TM predicts that CaIn2S4 [R3m] has an electron effective mass m* of 0.21 m_0.
PBEsol predicts that SnBi$_{2}$ZrO$_{6}$ [#146] (applied [0001]–[1-100] shear of +3%) has a theoretical lowest direct band-gap energy E$_{dir}$ of 1.730 eV.
HSE06 predicts that MgHgGe$_{2}$P$_{4}$ [#82] (uniaxial strain ∥ [001]: +2.4%, transverse dimensions constant) has a theoretical lowest direct band-gap energy E$_{dir}$ of 1.774 eV, a 50th-percentile optical transition energy of 4.684 eV, a total energy per atom referenced to zero strain of 3.793 meV/atom and a uniaxial normal stress (compression negative) of 2.381 GPa.
r2SCAN gives Na3LiGa4C4 [P-6m2] a formation energy from the elements of 0.3 eV per atom.
HSE06 gives Cs$_{3}$K$_{2}$AuP$_{2}$ [#166] a formation energy from the elements of -0.3 eV per atom.
PBEsol predicts that WO$_{3}$ [#113] (applied [110]–[001] shear of +4.5%) (remark: doubtful) has a hole eff. mass (directional harmonic avg.) of 1.670 m_0.
r2SCAN gives UNi5Si3 [P4/mmm] (remark: doubtful) an elastic tensor component C$_{11}$ of 286.3 GPa, an elastic tensor component C$_{12}$ of 61.76 GPa, an elastic tensor component C$_{13}$ of 133.4 GPa, an elastic tensor component C$_{33}$ of 260.9 GPa and an elastic tensor component C$_{44}$ of 95.12 GPa.
rVV10 predicts that C$_{5}$H$_{5}$N$_{3}$Te [#2] has a lowest zone-center optical phonon frequency (negative if imaginary) of 24.44 1/cm.
PBEsol predicts that Sn$_{2}$Si$_{4}$C$_{3}$Ge$_{3}$ [#25] (+1% (010) biaxial strain) has a theoretical band-gap energy of 0.0 eV.
r2SCAN+SOC predicts that Na$_{3}$VTe$_{4}$ [#215] (in the unit cell of Ag$_{3}$VTe$_{4}$) (remark: doubtful) has a hole eff. mass (directional harmonic avg.) of 1.284 m_0.
r2SCAN gives Sr$_{4}$Al$_{5}$La [#123] a volume of 30 Å^3/atom.
MACE-MPA-0 (machine-learned potential) predicts that Nb3Ru5Cu4 [Pmmm] has a bulk modulus B$_{0}$ of 236 GPa.